Simulation summary

[DFT (LDA)] bilayer of GaSe-type GaInS2 (S-Ga-In-S from the bottom) on SnS2 midway between AbC AbbA and AbC BccB stacking, site letters run upward, cations lowercase and anions uppercase, layers constrained to equal in-plane lattice constants (remark: not checked against measurements): energy relative to AbC AbbA stacking = 19.86 meV per unit cell, vertical distance between the nearest atomic planes of adjacent layers = 3.016 angstrom, out-of-plane potential difference (top minus bottom, in vacuum) = -335.6 mV
[r²SCAN+rVV10] bilayer of GaSe-type GaInS2 (S-Ga-In-S from the bottom) on PtSe2 midway between AbC AbbA and AbC BccB stacking, site letters run upward, cations lowercase and anions uppercase, layers constrained to equal in-plane lattice constants (remark: not checked against measurements): energy relative to AbC AbbA stacking = 18.05 meV per unit cell, vertical distance between the nearest atomic planes of adjacent layers = 3.251 angstrom, out-of-plane potential difference (top minus bottom, in vacuum) = -327.4 mV
[DFT (LDA)] bilayer of GaSe-type GaInS2 (S-Ga-In-S from the bottom) on HfSe2 midway between AbC AbbA and AbC BccB stacking, site letters run upward, cations lowercase and anions uppercase, layers constrained to equal in-plane lattice constants (remark: not checked against measurements): energy relative to AbC AbbA stacking = 30.97 meV per unit cell, vertical distance between the nearest atomic planes of adjacent layers = 3.071 angstrom, out-of-plane potential difference (top minus bottom, in vacuum) = -335.1 mV
[r²SCAN+rVV10] bilayer of GaSe-type GaInS2 (S-Ga-In-S from the bottom) on SnSe2 with its upper layer shifted 1/6 of the cell's long diagonal from AbC CaaC stacking, labels start at the bottom plane, anions in upper case, common lattice imposed by strain, AbC AbbA falls at 1/3 (remark: not checked against measurements): energy relative to AbC AbbA stacking = 47.77 meV per unit cell, vertical distance between the nearest atomic planes of adjacent layers = 3.543 angstrom, out-of-plane potential difference (top minus bottom, in vacuum) = -306.8 mV
[DFT (LDA)] a bilayer of GaSe-type Ga2SSe (S-Ga-Ga-Se from the bottom) on ZrS2 midway between AbC AbbA and AbC BccB stacking, sites lettered from the bottom, anions in capitals, strained to a common lattice (remark: not checked against measurements): energy relative to AbC AbbA stacking = 27.62 meV per unit cell, vertical distance between the nearest atomic planes of adjacent layers = 3.008 angstrom, out-of-plane potential difference (top minus bottom, in vacuum) = 305.6 mV
[rev-vdW-DF2] bilayer of GaSe-type GaInS2 (S-Ga-In-S from the bottom) on ZrS2 midway between AbC AbbA and AbC BccB stacking, site letters run upward, cations lowercase and anions uppercase, layers constrained to equal in-plane lattice constants (remark: not checked against measurements): energy relative to AbC AbbA stacking = 23.77 meV per unit cell, vertical distance between the nearest atomic planes of adjacent layers = 3.125 angstrom, out-of-plane potential difference (top minus bottom, in vacuum) = -327.1 mV
[optB86b-vdW] bilayer of GaSe-type Ga2SSe (S-Ga-Ga-Se from the bottom) on PtSe2 in AbC CaaC stacking, site letters run upward, cations lowercase and anions uppercase, layers constrained to equal in-plane lattice constants (remark: not checked against measurements; sensitive to the choice of valence shells): energy relative to AbC AbbA stacking = 82.57 meV per unit cell, vertical distance between the nearest atomic planes of adjacent layers = 3.748 angstrom
[rev-vdW-DF2] bilayer of GaSe-type Ga2SeTe (Se-Ga-Ga-Te from the bottom) on SnSe2 in AbC BccB stacking, site letters run upward, cations lowercase and anions uppercase, layers constrained to equal in-plane lattice constants (remark: not checked against measurements; rough, as the gap is nearly or fully closed; sensitive to the choice of valence shells): energy relative to AbC AbbA stacking = 13.11 meV per unit cell, vertical distance between the nearest atomic planes of adjacent layers = 3.114 angstrom
[DFT (LDA)] parallel bilayer of GaSe-type AlS on HfS2 midway between AbC AbbA and AbC BccB stacking, site letters run upward, cations lowercase and anions uppercase, layers constrained to equal in-plane lattice constants (remark: not checked against measurements): energy relative to AbC AbbA stacking = 21.43 meV per unit cell, vertical distance between the nearest atomic planes of adjacent layers = 3.065 angstrom, out-of-plane potential difference (top minus bottom, in vacuum) = 108.7 mV
[r²SCAN+rVV10] a bilayer of GaSe-type Ga2SSe (S-Ga-Ga-Se from the bottom) on HfS2 with its upper layer shifted 1/6 of the cell's long diagonal from AbC CaaC stacking, sites lettered from the bottom, anions in capitals, strained to a common lattice, AbC AbbA is at 1/3 (remark: not checked against measurements): energy relative to AbC AbbA stacking = 45.12 meV per unit cell, vertical distance between the nearest atomic planes of adjacent layers = 3.443 angstrom, out-of-plane potential difference (top minus bottom, in vacuum) = 282.9 mV